When a surface O atom (bonded to Hf, and to C of the adsorbate; 0.2 Å above the adsorbate-free surface's top heavy atom) beside intact adsorbed hexafluoroacetylacetone (enol) on pristine monoclinic HfO2(001) (adsorbate coverage of 0.95 per nm²) is calculated with r2SCAN+rVV10 (remark: the surface is metastable, as it has a lower form; at best metastable, as a reacted form is lower; a bond of the surface opens), the d_O-Hf is 2.07 Å and the surface–adsorbate O–C bond length is 1.35 Å. We ran HSE06 ΔSCF on r2SCAN+rVV10 geometries on a C atom (bonded to 3 H and C; one of 3 alike) of intact adsorbed Al(OEt)3 on (101) face of alpha-cristobalite SiO2 carrying 4.9 hydroxyls per square nanometre as single silanols (adsorbate coverage of 0.61 per nm²) (remark: its lab check passed, but had no case like this) and found that its C 1s core-level binding energy (CLBE, from the surface's pre-adsorption vacuum level, aligned to one measured peak) is 290.09 eV.